Calculations on Y$_4$SbO$_{16}$P$_3$ (space group P1) (non-spin-polarized) with r²SCAN yield a crystallographic density D$_x$ of 4.78 g/cm^3 and a cohesive energy E$_c$ of 6.11 eV atom⁻¹.
With r²SCAN, we obtain for NbHf$_4$N$_5$ (space group R3m) a crystallographic density D$_x$ of 12.75 g/cm^3, a decomposition energy (negative if stable) of 58 meV atom⁻¹, a cohesive energy E$_c$ of 7.33 eV atom⁻¹ and a density of states at the Fermi level of 0.21 per eV per atom.
Calculations on Ge$_2$Te$_3$ (space group C2/m) with r²SCAN+rVV10 yield a crystallographic density D$_x$ of 4.95 g/cm^3, a decomposition energy (negative if stable) of 53 meV atom⁻¹ and a cohesive energy E$_c$ of 3.11 eV atom⁻¹.
With r²SCAN+rVV10, we obtain for MnAg$_8$Sb$_7$S$_8$ (space group P1) a crystallographic density D$_x$ of 5.83 g/cm^3, a decomposition energy (negative if stable) of 143 meV atom⁻¹ and a cohesive energy E$_c$ of 3.15 eV atom⁻¹.
Calculations on V$_5$O$_9$ (space group P1) with r²SCAN+U yield a crystallographic density D$_x$ of 4.68 g/cm^3 and a decomposition energy (negative if stable) of -1 meV atom⁻¹.
With r²SCAN, we obtain for BaO$_3$ (space group Aea2) a crystallographic density D$_x$ of 4.59 g/cm^3, a decomposition energy (negative if stable) of 103 meV atom⁻¹ and a cohesive energy E$_c$ of 4.11 eV atom⁻¹.
With r²SCAN, we obtain for Zr$_2$CBi (space group P6$_3$/mmc) a crystallographic density D$_x$ of 8.90 g/cm^3, a decomposition energy (negative if stable) of 1 meV atom⁻¹, a cohesive energy E$_c$ of 6.08 eV atom⁻¹ and a density of states at the Fermi level of 0.45 per eV per atom.
Calculations on chalcopyrite AlCuTe$_2$ with r²SCAN yield a crystallographic density D$_x$ of 5.24 g/cm^3, a decomposition energy (negative if stable) of -37 meV atom⁻¹ and a cohesive energy E$_c$ of 3.43 eV atom⁻¹. Measurements on AlCuTe2 (I-42d) find a density of 5.5 g/cm³ (chalcopyrite).